First-principles data

r²SCAN predicts that cadmium diffusion via vacancies in TaN in P-62m, no. 189 (on Ta's site, paired with a vacancy of Ta) (remark: not checked against measurements; activation energies built on it missed their lab check) has a migration barrier (within the (001) plane) of 4.50 eV, a upper bound on the migration barrier (in all three dimensions) of 4.97 eV and a top of the highest hop in which the guest moves (above the lowest guest-vacancy pair) of 0.99 eV.
r²SCAN predicts that manganese diffusion via vacancies in TiAl3 in I4/mmm, no. 139 (starting from Mn on Al's site and a vacancy of Al, whose lowest pair has Mn moved to Ti's site) (remark: not checked against measurements; a lower, disordered structure isn't counted; an upper bound; activation energies built on it missed their lab check) has a migration barrier (within the (001) plane) of 0.95 eV, a upper bound on the migration barrier (in all three dimensions) of 1.44 eV and a top of the highest hop in which the guest moves (above the lowest guest-vacancy pair) of 0.79 eV.
r²SCAN gives calcium diffusion via vacancies in V2AlC in P6_3/mmc, no. 194 (on Al's site, paired with a vacancy of Al) (remark: not checked against measurements; an upper bound; activation energies built on it missed their lab check) a migration barrier (within the (001) plane) of 0.75 eV and a top of the highest hop in which the guest moves (above the lowest guest-vacancy pair) of 0.08 eV.
RPBE on r²SCAN geometries gives lanthanum diffusion via vacancies in CoSi2 in Fm-3m, no. 225 (on Si's site, paired with a vacancy of Si) (remark: not checked against measurements; a structure wasn't relaxed in its final electronic state; an upper bound; activation energies built on it missed their lab check) a migration barrier (in all three dimensions) of 3.35 eV.
r²SCAN predicts that interstitial nickel (Ni_i) diffusion in cuprite (Cu2O) (path: the lowest for long-range travel, charge +1) (remark: a doubtful electronic state; not checked against measurements) has a migration barrier of 0.57 eV.
optB86b-vdW on r²SCAN geometries predicts that interstitial indium (In_i) diffusion in Ti2CN in I4_1/amd, no. 141 (an ordered alloy) (remark: not checked against measurements) has a migration barrier (along [100]) of 2.12 eV, a migration barrier (within the (001) plane) of 2.32 eV, a migration barrier (in all three dimensions) of 2.53 eV, a solution energy at the highest saddle (against bulk In) of 14.42 eV, an energy of the true interstitial above the lowest form, where it takes a host atom's site of 1.57 eV and a migration barrier as a true interstitial, never resting on a host atom's site of 0.56 eV.
HSE predicts that Au migration by the interstitial mechanism in rutile SnO2 in P42/mnm (path: the lowest for long-range travel along one line, charge +1) (remark: not checked against measurements) has a migration barrier of 0.19 eV, a migration volume (positive if pressure raises the barrier) of -2.9 Å³, a slope of the migration barrier with tensile biaxial strain in the (001) plane of 76 meV/% and a slope of the migration barrier with tensile strain under uniaxial stress along [100] of 16 meV/%.
PBEsol on r²SCAN geometries predicts that manganese diffusion via vacancies in VN in P-6m2, no. 187 (on N's site, paired with a vacancy of N) (remark: not checked against measurements; a lower path may be missing; activation energies built on it missed their lab check) has a migration barrier (within the (001) plane) of 3.26 eV, a upper bound on the migration barrier (in all three dimensions) of 4.27 eV and a top of the highest hop in which the guest moves (above the lowest guest-vacancy pair) of 1.67 eV.
optB86b-vdW on r²SCAN geometries predicts that potassium diffusion via vacancies in MoP in P-6m2, no. 187 (on Mo's site, paired with a vacancy of Mo) (remark: not checked against measurements; a structure wasn't relaxed in its final electronic state; an upper bound; activation energies built on it missed their lab check) has a migration barrier (within the (001) plane) of 3.88 eV, a upper bound on the migration barrier (in all three dimensions) of 5.44 eV and a top of the highest hop in which the guest moves (above the lowest guest-vacancy pair) of 0.65 eV.
GGA-PBEsol gives diffusion of the pair of substitutional Sb and a vacancy on Si sites along the (114)[1-10] symmetric tilt grain boundary in C11b WSi2 (remark: not checked against measurements) a migration barrier (along [1-10]) of 3.01 eV, a migration barrier (along [22-1]) of 3.73 eV, a migration barrier in the easiest direction minus the bulk's of 1.95 eV and a migration barrier in the easiest direction minus the bulk's, plus the segregation energy of -0.98 eV.
RPBE gives diffusion of the N vacancy along the Σ13 (510)[001] symmetric tilt grain boundary in rock-salt TiN (remark: not checked against measurements) a migration barrier (along [001]) of 1.46 eV, a migration barrier (along [1-50]) of 2.60 eV, a migration barrier in the easiest direction minus the bulk's of -1.87 eV and a migration barrier in the easiest direction minus the bulk's, plus the segregation energy of -1.81 eV.
GGA-PBEsol predicts that diffusion of the pair of substitutional Si and a vacancy on Al sites along the coincidence interface of Al3Sc(111) with Ta-terminated WC-type TaN(0001) (matched at 1:4 surface cells, rotated by 0°, TaN strained by -1.6% and -1.6%) (remark: the same calculation in r2SCAN missed its lab check; an idealized interface) has a migration barrier (along [10-1]) of 1.32 eV, a migration barrier (along [-12-1]) of 1.32 eV, a migration barrier in the easiest direction minus the bulk's of 0.26 eV and a migration barrier in the easiest direction minus the bulk's, plus the segregation energy of 0.24 eV.